We ran DFT-r2SCAN on Ag₄S₃ in R3̄m (remark: doubtful: it includes the strain energy of another functional's geometry) and found that its formation energy per atom is 0.01 eV per atom.